Calculated properties

With rev-vdW-DF2//r2SCAN+rVV10, we obtain for BMe3 adsorbed on Si(111), with one H on each top Si atom (coverage 0.87 per nm², intact) (remark: not checked against measurements) an Ead (negative values indicate attraction to the surface) of -0.28 eV.

With optB88-vdW//rev-vdW-DF2, we obtain for incoming I atom adsorbed on Rh(111) with 11.9 F per nm² already on the surface (1.01 nm² of surface per periodic cell) (remark: the same calculation in rev-vdW-DF2 missed its lab check on clean surfaces) an adsorption energy, with more negative values meaning stronger binding of -2.34 eV and a change in adsorption energy relative to the clean surface (positive = weaker binding) of 0.97 eV.

With optB88-vdW//rev-vdW-DF2, we obtain for NH3 adsorbed on Ir(111) precovered with 2.9 PF3 per nm² (1.03 nm² cell) (remark: the same calculation in rev-vdW-DF2 missed its lab check on clean surfaces) an adsorption energy, with more negative values meaning stronger binding of -1.33 eV and a change in adsorption energy relative to the clean surface (positive = weaker binding) of -0.06 eV.

Calculations on Si3H8 adsorbed on Ru/Si-terminated CsCl-type RuSi(110) precovered with 2.1 tmm per nm² (0.97 nm² cell, tmm: trimethylenemethane) with RPBE//rev-vdW-DF2 (remark: the same calculation in rev-vdW-DF2 missed its lab check on clean surfaces; an adsorbate has partly split; it may split as it lands) yield an adsorption energy, with more negative values meaning stronger binding of -1.58 eV and a change in adsorption energy relative to the clean surface (positive = weaker binding) of 0.78 eV.

With HSE06-D3//r2SCAN+rVV10, we obtain for nitrogen adatom on germanium (111) whose top-layer atoms each carry one hydrogen atom (coverage of 0.80 nm⁻²) (remark: not checked against measurements; at best metastable, as a reacted form is lower in r2SCAN+rVV10; a bond of the surface opens) an Ead (negative values indicate attraction to the surface) of -2.45 eV and an E(adsorbate/surface) − E(surface) − ½E(N2) of 2.45 eV.

With r2SCAN+rVV10, we obtain for BCl3/α-cristobalite SiO2(101) with 4.9 Cl nm⁻² (molecular adsorption, coverage 0.61 nm⁻²) (remark: not checked against measurements) an Ead (negative values indicate attraction to the surface) of -0.30 eV.

Calculations on AlI3 adsorbed on Al-terminated Al3Ti(110) precovered with 17.1 Al per nm² (1.4 nm² cell) with rev-vdW-DF2 (remark: this method missed its lab check on clean surfaces; the surface itself rearranges) yield an adsorption energy, with more negative values meaning stronger binding of -1.53 eV.

Calculations on AlCl adsorbed on Al/Rh-terminated RhAl(110) precovered with 5.9 Cl per nm² (1.01 nm² cell) with RPBE//rev-vdW-DF2 (remark: the same calculation in rev-vdW-DF2 missed its lab check on clean surfaces; an adsorbed state may be short-lived) yield an adsorption energy, with more negative values meaning stronger binding of -1.87 eV and a change in adsorption energy relative to the clean surface (positive = weaker binding) of 0.80 eV.

With optB88-vdW//rev-vdW-DF2, we obtain for CH3CH2I on O-precovered Ru(0001) (9.8 O/nm²) (1.02 nm² of surface per periodic cell) (remark: the same calculation in rev-vdW-DF2 missed its lab check on clean surfaces) an adsorption energy, with more negative values meaning stronger binding of -1.31 eV and a change in adsorption energy relative to the clean surface (positive = weaker binding) of 0.09 eV.

With RPBE//rev-vdW-DF2, we obtain for Ni(tmeda)Cl2 adsorbed on Al/Ni-terminated NiAl(110) precovered with 21.9 Ni per nm² (1.64 nm² cell, tmeda: tetramethylethylenediamine) (remark: the same calculation in rev-vdW-DF2 missed its lab check on clean surfaces; may include the slab's own magnetism; the program warned about an electronic state; an adsorbed state may be short-lived; may be bound too weakly, as this method favours another spin) an adsorption energy, with more negative values meaning stronger binding of -0.80 eV and a change in adsorption energy relative to the clean surface (positive = weaker binding) of -0.72 eV.

Calculations on WCl5 on amorphous HfO2 bearing 6.7 nm⁻² F (molecular adsorption, coverage 0.84 nm⁻²) with RPBE-D3//r2SCAN+rVV10 (remark: not checked against measurements; one small patch, and a learned potential made the glass; the surface is metastable, as it has a lower form; a bond of the surface opens) yield an Ead (negative values indicate attraction to the surface) of -1.22 eV.

Calculations on Co(acac)3 adsorbed on Co/Si-terminated CoSi(100) precovered with 5.1 Cl per nm² (1.56 nm² cell, acac: acetylacetonate) with RPBE//rev-vdW-DF2 (remark: the same calculation in rev-vdW-DF2 missed its lab check on clean surfaces) yield an adsorption energy, with more negative values meaning stronger binding of 0.37 eV.